Q: What does HSE06 on r²SCAN+rVV10 geometries give for Al/H co-doped o-Hf0.5Zr0.5O2 (nonpolar Pbcn, Al on 3.12% of cation sites, H on 1.56% of anion sites) (cell and ions relaxed to zero stress, single Zr16Hf15AlO63H SQS cell) (remark: not checked against measurements)?
A: The highest occupied energy level vs. that of the polar Pca2_1 polymorph, aligned on the anions is -0.11 eV and the ΔE_CBM vs polar Pca21 phase (anion alignment) is 0.15 eV.

Task: estimate the DFT-r2SCAN result for a nitrogen interstitial defect (N(i)) in Ti5Si3 (P6_3/mcm) (p(N2) = 1 bar, compound formation neglected) (remark: not checked against measurements; beyond the dilute limit, so only a formal value).
Answer: log₁₀ solubility of N (N/host atomic ratio) at 100 °C 47.3, log₁₀ solubility of N (N/host atomic ratio) at 400 °C 23.9 and log₁₀ solubility of N (N/host atomic ratio) at 800 °C 13.1

Q: What does PBEsol ΔSCF on r²SCAN+rVV10 geometries give for a C atom (in CH3Al; bonded to 3 H and Al) of the adsorbed product of the step AlMe2* → AlMe* + Me* (earlier: AlMe3 monomer dissociates at its bond to Me) on bare Rh(111) surface (at a coverage of 1.01/nm²) (remark: not checked against measurements; the product may have lower forms)?
A: The C 1s CLS (reference: C bonded to 3 H and Al in TMAl gas, WF of the adsorbate-free surface added) is -0.69 eV.

Q: What does DFT-HSE06 give for Se on As's site in InAl3As4 (P-43m) (an ordered alloy) (remark: this method missed its lab check)?
A: The most positive thermodynamically stable charge state is 1 e and the q_min (lowest stable charge state) is 0.00 e.